First-principles data

- ZrTe2S6 (space group C2/m, No. 12): r2SCAN+rVV10 Zr 4d orbital occupancy per atom 2.6, Te 5s orbital occupancy per atom 2.0, occupied Te 5s band center relative to the valence band maximum -11.32 eV, Te 5p orbital occupancy per atom 3.0, S 3p orbital occupancy per atom 4.5, occupied S 3p band center relative to the valence band maximum -2.69 eV